Task: estimate the DFT (r2SCAN) result for Pd2Pt8Ge (C2/m).
Answer: perceptual lightness L* 87, CIELAB red-green coordinate a* -1, CIE b* 4 and chroma (C*$_{ab}$) 4

Task: estimate the DFT (r2SCAN) result for YAu2Si2 (P4/nmm).
Answer: Y-site V$_{zz}$ 3.00 ×10²¹ V/m² and η$_Q$(Y) 0.00